Computed values

## Cr6ZrGe6 (P6/mmm), (10-11) facet, d_slab = 7.6 Å
r2SCAN+rVV10 results
remark: doubtful
work function: 4.61 eV

## InV2 (I4/mmm), (100) facet, d_slab = 6.3 Å
DFT-PBEsol results
work function: 3.69 eV

## Cu2Au (I4/mmm), (110) facet, d_slab = 10.8 Å
DFT-PBEsol results
work function: 5.06 eV

## ordered Hf0.5Ti1.5BiP (P3m1), (11-20) facet, d_slab = 9.2 Å
DFT-HSE06 results
work function: 4.20 eV

## Ba2NF (R-3m), (10-10) surface, 10.2 Å film
DFT-PBEsol results
work function: 1.89 eV

## CrFrSe2 (R-3m), (11-20) facet, d_slab = 3.9 Å
DFT-r2SCAN results
work function: 3.28 eV

## YB4 (P4/mbm), (101) facet, d_slab = 5.2 Å
DFT-PBEsol results
work function: 4.12 eV
expt.: YB4 (phase not stated): work function = 3.45 eV (1890 K, effective work function, approximate, thermionic emission)

## Cu2Al5 (I4/mmm), (101) surface, 8.3 Å film
DFT-r2SCAN results
work function: 4.07 eV

## Ti6BP2 (P-62m), (10-10) facet, d_slab = 11.3 Å
DFT-r2SCAN results
work function: 3.84 eV

## AlCo6Fe5 (Immm), (001) facet, d_slab = 17.9 Å
DFT-PBEsol results
work function: 5.08 eV

## LaPd2GaGe (P4/nmm), (100) surface, 4.3 Å film
DFT-r2SCAN results
work function: 3.78 eV

## FeMnB2 (Amm2), (010) facet, d_slab = 5.8 Å
DFT-r2SCAN results
work function: 4.30 eV

## BiPbK (P6_3mc), (10-10) facet, d_slab = 12.1 Å
DFT-PBEsol results
work function: 3.39 eV

## Ru3Ir2NiAl2 (P4/mmm), (110) surface, 9.6 Å film
MS1 results
work function: 4.99 eV

## SrRhAs (P213), (001) surface, 6.5 Å film
DFT-r2SCAN results
work function: 3.27 eV

## Ni5Pd (P-3m1), (10-10) facet, d_slab = 4.4 Å
DFT-r2SCAN results
work function: 4.61 eV

## AlCuCoTa (P4mm), (110) facet, d_slab = 4.0 Å
DFT-HSE06 results
work function: 4.54 eV

## Sc2O (I41/amd), (001) surface, 12.0 Å film
r2SCAN+D3(BJ)-ATM results
work function: 3.09 eV

## Hf4C2SiGe (P-6m2), (11-20) surface, 6.5 Å film
HSE03 results
remark: doubtful: the cell's symmetry or starting geometry may have kept it from a lower structure
work function: 3.31 eV

## MnCo4Ni4, (100) film, about 11 Å thick (on the ordered crystal's own axes), with Fe for the outermost Ni
vdW-DF2 results
work function: 4.54 eV

## In2Te, thin film exposing the (100) face, slab thickness of about 9 Å
DFT (LDA) results
remark: doubtful
work function: 4.35 eV

## ScYO2 (R-3m), (10-10) facet, d_slab = 10.2 Å
DFT-r2SCAN results
work function: 3.02 eV

## MgRhZn (I4/mmm), (001) surface, 13.6 Å film
DFT-HSE06 results
work function: 3.76 eV

## Au2SiTe4 (I-42m), (101) facet, d_slab = 15.6 Å
HISS results
work function: 5.45 eV